## Lu2Si2O7 (space group P21/c), (010) surface, 15.9 Å film
vdW-DF2 results
remark: doubtful: it includes the strain energy of another functional's geometry
surface energy: 1.11 J/m2

## FrScSe<sub>2</sub>(11-20) surface (space group P6<sub>3</sub>/mmc, No. 194), thickness t = 4.0 Å
HSE06 results
surface energy: 0.15 J/m2

## Y<sub>3</sub>CoTe(1 1 0) surface (space group P2<sub>1</sub>/m, No. 11), thickness t = 10.4 Å
HSE06 results
remark: doubtful: it includes the strain energy of another functional's geometry
surface energy: 1.09 J/m2

## Zn3SSeTe (space group Imm2), (100) surface, 6.1 Å film
PBEsol results
surface energy: 0.42 J/m2

## TiCo<sub>2</sub>Al<sub>2</sub>(1 1 0) surface (space group I4mm, No. 107), thickness t = 11.9 Å
PET-OMat-S (machine-learned potential) results
surface energy: 1.89 J/m2

## Fe4GaAl5 (space group P4/mmm), (110) surface, 6.2 Å film
PBEsol results
surface energy: 1.93 J/m2

## SrNiCu<sub>2</sub>(11-20) surface (space group R-3m, No. 166), thickness t = 4.1 Å
TM results
remark: doubtful: it includes the strain energy of another functional's geometry
surface energy: 1.37 J/m2

## Sr<sub>2</sub>Mg<sub>6</sub>Zn<sub>3</sub>(10-10) surface (space group P-62m, No. 189), thickness t = 7.4 Å
r2SCAN results
surface energy: 0.73 J/m2